Calculated properties

When a C-for-O substitution neighboring a Si-for-Hf substitution in orthorhombic hafnium oxide (Pca21) (charge +2, at a 4-fold site of O, C1 symmetry, local vibrational mode: the 3rd highest of 3, shared by the defect's C and Si) is calculated with r²SCAN (remark: its lab check passed, but had no case like this; the structure may be metastable in r2SCAN), the harmonic isotopic shift Δν relative to ¹²C on ¹³C labeling of the defect's C atom is -11.3 cm⁻¹, the Δω_harm (²⁸Si→³⁰Si at defect Si) is -3.5 cm⁻¹ and the harmonic wavenumber shift Δν for ¹⁸O-for-¹⁶O substitution at one oxygen atom 1.46 Å from the defect's carbon is -10.6 cm⁻¹.

When the N self-interstitial neighboring the N self-interstitial in alpha-gallium nitride (charge 0, C1 symmetry, local vibrational mode: the 7th highest of 7 found about its light atoms, mostly of atoms other than the defect's N and N, in a phonon gap) is calculated with r²SCAN (remark: its lab check passed, but had no case like this), the Δω_harm (¹⁴N → ¹⁵N at both defect N sites) is -0.4 cm⁻¹ and the Δω_harm (¹⁴N → ¹⁵N, one N at 1.36 Å from the defect N) is -4.4 cm⁻¹.